LDA predicts that a bilayer of PtSSe (Se-Pt-S from the bottom) on PtSSe (S-Pt-Se from the bottom) in AbC CbA stacking (sites lettered from the bottom, anions in capitals) (remark: not checked against measurements) has a relative energy ΔE (reference: AbC AcB stacking) of 110.80 meV per unit cell and an interlayer distance between facing atomic planes of 3.758 angstrom.

rev-vdW-DF2 predicts that SnSSe (S-Sn-Se from the top) on SnSe$_2$ halfway between AbC AcB and AbC BaC stacking (sites lettered from the bottom, anions in capitals, strained to a common lattice) (remark: not checked against measurements; sensitive to the choice of valence shells) has a relative energy ΔE (reference: AbC AcB stacking) of 26.93 meV per unit cell and an interlayer distance between facing atomic planes of 3.106 angstrom.